First-principles data

compound	space group	system	theory	remark	principal ⁷³Ge hyperfine value (smallest in size) [MHz]	principal ⁷³Ge hyperfine value (middle in size) [MHz]	principal ⁷³Ge hyperfine value (largest in size) [MHz]
zinc-blende SiGe	F4̄3m, no. 216	missing silicon atom complexed with silicon-site phosphorus, an ordered alloy, charge 0, spin 1/2, about C1 symmetry, nucleus: Ge with 1 P at 2.44 Å and 2 Si at 2.48 to 2.49 Å, 3.48 Å from the atom with the most spin	HSE06	the ground state is unsure; rough, as it's sensitive to the k-mesh; the isotropic part lacks core polarization	-51.1	-52.0	-54.5
rutile germania	-	missing oxygen atom complexed with oxygen-site nitrogen, charge +2, spin 1/2, about C2v symmetry, nucleus: Ge with 5 O at 1.85 to 1.87 Å and 1 N at 2.11 Å, 2.11 Å from the atom with the most spin	HSE06	the isotropic part lacks core polarization	6.31	6.38	7.19
diamond-cubic Ge	Fd-3m	vacancy of Ge next to a vacancy of Ge, at the measured lattice, charge -2, spin 1, about C2h symmetry, nucleus: Ge with 4 Ge at 2.45 to 2.46 Å, 6.71 Å from the atom with the most spin, mean of 2 alike	HSE06	the ground state is unsure; probably depends on the cell's size; the isotropic part lacks core polarization	-5.45	-5.55	-6.39